Calculated properties

unsupported c-HfO2(111) film (P-43m, 4 cation layers), clean slab with symmetry constraints by one-shot HSE06 on r²SCAN+rVV10 orbitals and geometries (remark: not checked against measurements; keeps its phase only while its symmetry is held) → surface formation energy (mean of both faces) 1.12 J/m2, energy with respect to the bulk monoclinic (P21/c) phase 574.1 meV per cation